{"compound": "Be1 Cl4 Cu2", "space_group": "I-42m, no. 121", "system": "at p = 16 GPa", "method": "HSE06", "remark": "doubtful: two programs disagree under PBEsol", "length of lattice vector c [Å]": 10.01}
{"compound": "Cd1 Cs2 I6 Sn1", "space_group": "Fm-3m, no. 225", "method": "PBEsol", "B_0 [GPa]": 21}